{"compound": "amorphous InGaZnO4 with a low mass density of 5.24 g cm⁻³", "system": "O atom (bonded to 1 In and 2 Zn at 1.89 to 2.08 Å), melt-quench model no. 6, without defects", "method": "HSE06 on r2SCAN geometries", "remark": "such values missed their lab check; a learned potential made the glass", "quadrupole coupling C_Q of ¹⁷O [MHz]": 5.48}